Formula  Space group  experiment  Theory  Remark  Result
cubic MnCd₆O₈  Fm3̄m, #225  -  r2SCAN  -  largest atomic moment 2.62 μB; magnetisation 0.00 T; lead of parallel spins over the best other order -4 meV per magnetic atom
CrAs  F-43m  saturation magnetisation = 0.704 T (zincblende); CrAs (MnP type): ordered moment = 1.7 μB (for Cr, double-helix order)  r2SCAN+rVV10  -  largest atomic moment 3.05 μB; magnetisation 0.79 T; size of the spin polarisation at Fermi level 100 %; lead of parallel spins over the best other order 255.7 meV per magnetic atom
Ti6Nb17MoO36  P1  -  r2SCAN  the magnetic order is undecided  largest atomic moment 0.43 μB; magnetisation 0.01 T; lead of parallel spins over the best other order 0.0 meV per magnetic atom
V6MnSi  Pm-3  -  r2SCAN  -  largest atomic moment 2.24 μB; magnetisation 0.01 T; size of the spin polarisation at Fermi level 3 %; lead of parallel spins over the best other order 77 meV per magnetic atom
monoclinic MoTaCa₂O₆  P2₁/c, #14  -  r2SCAN+U  -  largest atomic moment 1.70 μB; magnetisation 0.00 T; lead of parallel spins over the best other order -14 meV per magnetic atom
orthorhombic WPb₃₁Se₃₂  Fmm2, #42  -  r2SCAN+rVV10  -  largest atomic moment 1.90 μB; magnetisation 0.02 T; size of the spin polarisation at Fermi level 19 %; lead of parallel spins over the best other order 4 meV per magnetic atom
hexagonal In₃MgSc₅  P6₃/mcm, #193  -  r2SCAN  the magnetic order is undecided  largest atomic moment 0.39 μB; magnetisation 0.00 T; size of the spin polarisation at Fermi level 0.00 %; lead of parallel spins over the best other order -2 meV per magnetic atom
rhombohedral CoCa₄O₆  R3̄c, #167  -  r2SCAN+U  -  largest atomic moment 1.06 μB; magnetisation 0.00 T; lead of parallel spins over the best other order -1 meV per magnetic atom